Computed values

crystal & symmetry & system & functional & remark & result \\
\hline
tetragonal La2ZrPd9 & P4/mmm & neutral antisite Zr on the La sublattice, supercell of 24 atoms & OFR2 & - & electronic DOS in a window of about ±0.4 eV centered on the Fermi energy 0.183 states/eV per atom \\
Cs2CuAuBr6 & I4/mmm & (100) surface, 3.8 Å film & HISS+SOC & - & calculated energy band gap 2.01 eV \\
monoclinic ordered Sn2HgSe0.5STe1.5 & Pm & - & DFT-r2SCAN & - & optical transition energy (median) 2.275 eV; excess enthalpy over a mechanical mixture of Pm Sn4Hg2S3Te3 and Pm Sn4Hg2Se3Te3 2.331 meV atom⁻¹ \\
MgYPd4Sn2 & R-3m & (10-10) surface, 6.7 Å film & DFT-r2SCAN & - & average nearest-neighbor distance 2.707 Å; separation of the film's two opposite outermost atomic planes 5.856 Å; shortest interatomic contact 2.556 Å \\
(110) tetragonal Y2SbTe surface & P4/mmm & t_film = 15.3 Å & DFT-r2SCAN & - & average nearest-neighbor distance 3.032 Å; separation of the film's two opposite outermost atomic planes 12.74 Å; shortest interatomic contact 2.940 Å \\
(101) tetragonal CuAl2Se4 surface & I-42m & t_film = 19.1 Å & DFT (LDA) & - & work function Φ 5.82 eV \\
cubic MnRuNiAl & F-43m & - & SOGGA & - & calculated energy band gap 0.00 eV \\
monoclinic Mg2V2O7 & C2/c & - & DFT-HSE06 & - & calculated largest gap near EF 4.732 eV; calculated HOMO-LUMO energy gap ΔEHL 4.732 eV \\
triclinic Fe11Ni2Co2Pt & P1 & dopants close together & EAM (force field) & - & defect pairing energy (negative when pairing is favourable) -0.077 eV \\
(001) monoclinic AuAsTe surface & C2/m & t_film = 13.1 Å & DFT-HSE06 & doubtful & calculated smallest valence-to-conduction band gap at the same k-point 1.204 eV \\
orthorhombic FePd3Cu & Cmcm & - & PET-OMat-S (machine-learned potential) & - & atomic volume 14.1 Å^3/atom \\
monoclinic ordered Sn0.5Si2.5N4 & Pm & - & DFT-HSE06 & - & electron effective mass 0.51 mₑ \\
MgY2F8 & C2/m & (110) surface, 11.0 Å film & rVV10 & - & valence band maximum below the vacuum level 8.10 eV \\
hexagonal CaYPd4In2 & P-6m2 & substitutional Sc on the Ca site, 1 of 4 replaced & DFT-r2SCAN & - & substitution energy -0.18 eV \\
(010) monoclinic Cd2SnO4 surface & C2/m & t_film = 8.2 Å & DFT-HSE06 & - & calculated energy band gap 2.18 eV \\
orthorhombic ZrPt4Hg2Au2 & Imm2 & - & MACE-MPA-0 (machine-learned potential) & - & formation energy per atom -0.21 eV atom⁻¹ \\
Nb2Mn3Pt & R-3m & Zn substituting for Pt, 1 in 4 & SevenNet-0 (machine-learned potential) & - & substitution energy 0.99 eV \\
(10-10) hexagonal LaIrSn surface & P-62m & t_film = 19.3 Å & DFT-PBEsol & - & γ_surf 1.25 J/m2 \\
cubic ScPdZn4 & F-43m & neutral Pd-site vacancy, supercell of 24 atoms & SG4 & - & electronic DOS in a window of about ±0.4 eV centered on the Fermi energy 0.556 states/eV per atom \\
Rh2NiAl & P4/mmm & neutral Ni-on-Al antisite, 32-atom cell & DFT-r2SCAN & - & average outward relaxation of the first-neighbor shell around the defect 0.002 Å; maximum atomic displacement in the host lattice 0.025 Å \\
Ru2Co3 & - & slab model of the (001) surface, ~13 Å thick ({110} of the parent cubic lattice) & DFT-PBEsol & - & net spin moment 0.77 μ_B/atom \\
(100) tetragonal Ba2UCuO6 surface & I4/m & t_film = 8.5 Å & DFT-HSE06 & doubtful: the result may have an error that comes from the set-up or the analysis & largest atomic spin magnetic moment 0.622 Bohr magnetons \\
(110) orthorhombic YSc4Hf surface & Amm2 & t_film = 8.3 Å & DFT-r2SCAN & - & electronic DOS in a window of about ±0.2 eV centered on the Fermi energy 1.692 states/eV per atom \\
tetragonal HfRh2Zn & P4/mmm & neutral C at an interstitial site, supercell of 32 atoms & DFT-PBEsol & - & electronic DOS in a window of about ±0.4 eV centered on the Fermi energy 0.285 states/eV per atom \\